Simulation summary

At the r2SCAN+rVV10 level, w-AlN with 6.25% Zr and 2.08% compensating vacancies on the cation sublattice ((0001) film at -3% biaxial strain, one quasi-random Al44Zr3N48 cell) (remark: not checked against measurements) shows a stiffened longitudinal acoustic velocity along c of 10.54 km/s.
At the DD-r2SCAN level, a lithium-for-zirconium substitution (Li_Zr) in monoclinic O2Zr (in its lowest form at each charge) (remark: not checked against measurements) shows a charge-state -1 relaxation volume, Fermi level pinned to the valence band edge of 3.3 Å^3, a ΔV_rel (q = -1, E_F = E_C) of 3.0 Å^3, a slope of defect formation energy vs. (001) biaxial tensile strain, charge state -1, Fermi level at VBM of -2 meV/% and a strain sensitivity of the charged-state formation energy at the VBM, q = -1, uniaxial tensile stress along [100], signed per unit tensile strain of -105 meV/%.
At the ωB97M-V//ωB97X-D3(BJ) level, gaseous B(SiMe3)Cl2 (name: dichloro(trimethylsilyl)borane) shows a Cl 3p weight in the hole orbital created by vertical ionization of 34 %, a Si 3p weight in the hole orbital created by vertical ionization of 22 %, a C 2p weight in the hole orbital created by vertical ionization of 13 %, a B 2p weight in the hole orbital created by vertical ionization of 12 %, a B 2s weight in the hole orbital created by vertical ionization of 8 % and a H 1s weight in the hole orbital created by vertical ionization of 5 %.
At the RPBE on rescaled r2SCAN geometries level, the V_Al–F complex in Al3Nb (#139) (the lowest of the inequivalent Al sites) (remark: not checked against measurements) shows a log₁₀ c_v for 50% F trapping at 100 °C (c_v in vacancies per host atom) of -20.5, a log₁₀ c_v for 50% F trapping at 400 °C (c_v in vacancies per host atom) of -11.7 and a log₁₀ c_v for 50% F trapping at 800 °C (c_v in vacancies per host atom) of -7.6.